Computed values

Li3VO4·8H2O (space group P1, triclinic), electrons by r2SCAN with spin–orbit coupling (remark: The electrons are so heavy that they may hop rather than move in bands, which the calculation assumes) => highest power factor over relaxation time (300 K) 4.7 ×10¹⁰ W/(m K² s), highest power factor over relaxation time (600 K) 3.3 ×10¹⁰ W/(m K² s), highest power factor over relaxation time (900 K) 2.4 ×10¹⁰ W/(m K² s)
TiSi2O6 (space group C2/c, monoclinic) by r2SCAN => strongest infrared line 821 cm-1, strongest infrared line's intensity 2101 km/mol, total infrared intensity 10515 km/mol, highest polar longitudinal frequency 1198 cm-1
CaMg6ZnO8 (space group P4/mmm, tetragonal), 300 K by r2SCAN => lattice thermal conductivity (a) 10 W/(m K), lattice thermal conductivity (b) 10 W/(m K), lattice thermal conductivity (c) 7.2 W/(m K)
szmikite (MnSO4·H2O) by r2SCAN+U and HSE06 => highest polar longitudinal frequency 3426 cm-1
Sc2O2Te (space group I4/mmm, tetragonal) by r2SCAN with spin–orbit coupling (remark: The undoped crystal's own electrons and holes change the coefficient by 10 μV/K or more up to 10¹⁹ per cm³ at 600 K and up to 10²⁰ at 900 K, and the second set's often at heavier doping and lower temperature too. Those values hang on the gap, and on giving electrons and holes the same relaxation time. r2SCAN usually makes a gap too narrow. HSE06 gives these bands a gap of 0.55 eV) => undoped Seebeck coefficient with scattering by density of states (300 K) 463 μV/K, undoped Seebeck coefficient with scattering by density of states (600 K) 270 μV/K, undoped Seebeck coefficient with scattering by density of states (900 K) 201 μV/K
PdGeS (space group Pca21, orthorhombic) by r2SCAN => mean electronic permittivity 21.97
potassium metatitanate (space group Cmcm, orthorhombic), 300 K by r2SCAN => frequency below which heat is carried in 100 nm grains (50%) 283 cm-1, frequency below which heat is carried in 100 nm grains (90%) 516 cm-1
Sc2Te3 (space group R-3) by r2SCAN with spin–orbit coupling (remark: The undoped crystal's own electrons and holes change the coefficient by 10 μV/K or more up to 10¹⁸ per cm³ at 300 K, up to 10¹⁹ at 600 K and up to 10²⁰ at 900 K, and the second set's often at heavier doping and lower temperature too. Those values hang on the gap, and on giving electrons and holes the same relaxation time. r2SCAN usually makes a gap too narrow. HSE06 gives these bands a gap of 0.56 eV) => undoped conductivity over relaxation time (300 K) 0.080 ×10¹⁸ per Ω m s, undoped conductivity over relaxation time (600 K) 1.3 ×10¹⁸ per Ω m s, undoped conductivity over relaxation time (900 K) 4.0 ×10¹⁸ per Ω m s
AgBiOS (space group P4/nmm, tetragonal) by r2SCAN => nearest neighbours (Bi–O) 2.33 Å, nearest neighbours (Ag–S) 2.69 Å
BiSc3(BO3)4 (space group R32, rhombohedral), holes by HSE06 with spin–orbit coupling => Seebeck coefficient at 900 K (doping 1e+18 per cm³) 780 μV/K, Seebeck coefficient at 900 K (doping 1e+19 per cm³) 582 μV/K, Seebeck coefficient at 900 K (doping 1e+20 per cm³) 383 μV/K, Seebeck coefficient at 900 K (doping 1e+21 per cm³) 184 μV/K
Na4P2Se6 (space group Cmce) by r2SCAN+rVV10 and r2SCAN => electron Frohlich coupling 1.27, electron polaron binding 29 meV, electron polaron mass 0.49 m_e, mean longitudinal polar phonon 23 meV
GeSeS (space group Pmm2, orthorhombic), 600 K by r2SCAN+rVV10 => cubic forces at classical thermal displacements percent of harmonic 23, four phonon percent of heat carrying phonons scattering 18, tunnelling percent of conductivity 1
Cs2ZnH4 (space group Pnma, orthorhombic) by r2SCAN => electronic permittivity 3.06, ionic permittivity 4.11, refractive index 1.75, birefringence 0.003, reflectance below the gap 0.074, electronic polarisability 14.6 Å³ per formula unit
Ba6Zn6ZrS14 (space group I4/mcm, tetragonal) by r2SCAN+rVV10 => vibrational free energy (50 K) 32 meV/atom, vibrational free energy (100 K) 27 meV/atom, vibrational free energy (200 K) 7 meV/atom, vibrational free energy (298 K) -24 meV/atom, vibrational free energy (600 K) -161 meV/atom, vibrational free energy (1000 K) -402 meV/atom
BaH2SiP4O14 (space group P-1) by r2SCAN => electronic permittivity 2.58, ionic permittivity 4.57, refractive index 1.61, birefringence 0.047, reflectance below the gap 0.054, electronic polarisability 21.2 Å³ per formula unit
barium hexathiohypodiphosphate (space group P21/c, monoclinic), 600 K by r2SCAN+rVV10 => lattice thermal conductivity within one 100 nm grain (a) 0.62 W/(m K), lattice thermal conductivity within one 100 nm grain (b) 0.48 W/(m K), lattice thermal conductivity within one 100 nm grain (c) 0.80 W/(m K)